Calculated properties

compound  space group  system  theory  remark  hafnium-177 hyperfine interaction tensor eigenvalue closest to zero [MHz]  hafnium-177 hyperfine interaction tensor eigenvalue with the middle absolute value [MHz]  ¹⁷⁷Hf principal hyperfine coupling constant (largest in magnitude) [MHz]
monoclinic HfO2  P21/c  Cu on Hf's site, charge 0, spin 1/2, about C1 symmetry, nucleus: Hf with 7 O at 2.04 to 2.24 Å, 2.09 Å from the atom with the most spin  DFT-HSE06  hardly checked against measurements for such a metal; a lower, rearranged state exists; the isotropic part lacks core polarization  -19.1  -19.9  -21.9